DFT results

compound, space group, system, theory, remark, E_vac − E_VBM [eV], lab value
Al2O3, R3m, "(11-20) surface, 4.5 Å film", DFT-LDA, -, 6.6, -
BiSb3Te6, -, sheet, HSEsol, -, 5.5, -
SnBaS₂, -, "(010) surface slab, with a thickness of about 12 Å", r2SCAN+rVV10, -, 3.9, -
Mo3SSe3Te2, -, sheet, HSE06@PBE, doubtful, 5.3, -
IrCoCl₆, "C2, monoclinic", "two-dimensional (2D) nanosheet, 2L", rev-vdW-DF2, -, 6.4, -
α-SnO, -, "two-dimensional (2D) nanosheet, 2L", revPBE+D3(BJ), -, 4.4, "SnO (P4/nmm): ionisation energy = 4.65 eV (film, p-type, measured in air, photoelectron spectroscopy in air)"
(112̄0)-oriented GaInNSb surface, "P3m1, trigonal", 7.7 Å thick layer, GGA-PBE, -, 4.4, -
PtTe2, P-3m1, "(10-10) surface, 3.5 Å film", GGA-PBE, -, 4.8, -
NbOI₂, "C2, monoclinic", "two-dimensional (2D) nanosheet, 2L", HSE06@PBE, -, 5.5, -
(100)-oriented ordered PbS₀.₅Se₀.₅ surface, "Pmn2₁, orthorhombic", 4.3 Å thick layer, DFT-LDA, -, 5.0, -
SnGeSe2, P21/m, "sheet, 2 layers", DFT-LDA, -, 5.1, -
(001)-oriented scheelite WSrO₄ surface, -, 11.8 Å thick layer, DFT-LDA, -, 7.2, -
(010)-oriented orthorhombic perovskite PbCsBr₃ surface, -, 4.7 Å thick layer, HSE06@PBE, -, 7.0, "PbCsBr3 (orthorhombic perovskite, Pnma): ionisation energy = 5.3 eV (polycrystalline film, measured in air, photoelectron spectroscopy in air)"
(100)-oriented ordered Ga₀.₂Al₀.₈P surface, "Imm2, orthorhombic", 7.8 Å thick layer, r2SCAN+rVV10, -, 5.9, -
(112̄0)-oriented Al₂NP surface, "P3m1, trigonal", 5.2 Å thick layer, DFT-LDA, -, 5.5, -
(112̄0)-oriented ordered Mg₀.₅Cd₀.₅S₀.₅Se₀.₅ surface, "P3m1, trigonal", 12.5 Å thick layer, HSE06@PBE, -, 6.9, -
LaSbOSe2, P4/nmm, "(100) surface, 8.1 Å film", LAK, -, 5.2, -
(110)-oriented ordered Sc₀.₅Al₀.₅N surface, "P4/mmm, tetragonal", 8.6 Å thick layer, r²SCAN, -, 3.7, -
(112̄0)-oriented ordered Ge₀.₂₅Si₀.₇₅ surface, "R3m, rhombohedral", 3.9 Å film with H-terminated surfaces, GGA-PBE, -, 5.0, -
(112̄0)-oriented AlScCTe surface, "R3m, rhombohedral", 11.4 Å thick layer, GGA-PBEsol, -, 4.4, -
(010)-oriented ScKBr₄ surface, "Cmmm, orthorhombic", 10.6 Å thick layer, GGA-PBEsol, -, 6.5, -
(110)-oriented TiNaRbF₆ surface, "F4̄3m, cubic", 12.0 Å thick layer, HSE, -, 10.0, -
(0001)-oriented alpha-quartz SiO₂ surface, "P3₂21, trigonal", 9.1 Å thick layer, HSE06@PBE, -, 9.8, SiO2 (amorphous): ionisation energy = 9.4 eV
Sb2SSeTe, R3m, "sheet, 2 layers", PBE+D3, doubtful, 6.0, -
(001)-oriented rocksalt MgSe surface, -, 5.4 Å thick layer, DFT-LDA, -, 5.8, -
(101)-oriented Zn₂GeS₄ surface, "I4̄2m, tetragonal", 4.7 Å thick layer, GGA-PBE, -, 6.1, -
Mo2S3Se, C2/m, "sheet, 2 layers", PBE+D3(BJ), -, 5.6, -
(010)-oriented Nb₂O₅ surface, "Pmmn, orthorhombic", 12.9 Å thick layer, GGA-PBEsol, -, 5.8, Nb2O5 (phase not stated): ionisation energy = 7.79 eV
(110)-oriented TaRhO₄ surface, "I4₁md, tetragonal", 4.7 Å thick layer, GGA-PBEsol, -, 7.1, -
HgSe, -, "(110) surface slab, with a thickness of about 9 Å", LDA+SOC, -, 5.5, -
(112̄0)-oriented ordered HgS₀.₆Se₀.₄ surface, "R3m, rhombohedral", 6.4 Å thick layer, GGA-PBEsol, -, 5.6, -
(110)-oriented GaAs surface, -, 8.1 Å thick layer, HSE06@PBE, -, 5.3, "ionisation energy = 5.49 eV ((110) face, photothreshold)"